DFT results

We ran LAK on r2SCAN geometries on an O atom (bonded to 1 In, 2 Ga and 1 Zn; 3.46 Å from the defect) at interstitial H (charge -1; as a hydroxyl; nearest metals Zn at 2.4 Å, Zn at 2.5 Å, Ga at 2.5 Å, Ga at 2.5 Å and In at 2.8 Å) in amorphous InGaZnO4 (remark: such values missed their lab check; a learned potential made the glass; metals trap two of the electrons, and in HSE06 such forms are almost never as stable as charge +1) and found that its quadrupole coupling C_Q of ¹⁷O is 1.92 MHz.